PBE0-D3(BJ)//ωB97X-D3(BJ) predicts that the gas-phase electron-impact dissociative ionization e + RuOBr3 → RuOBr2⁺ + Br + 2e (remark: not checked against measurements) has a minimum energy thermochemically required for the reaction at 0 K of 11.36 eV.
PBE0-D3(BJ)//ωB97X-D3(BJ) gives the electron-induced heterolytic cleavage ReI2 → ReI⁺ + I⁻ in the gas phase (remark: not checked against measurements) a minimum energy thermochemically required for the reaction at 0 K of 7.94 eV.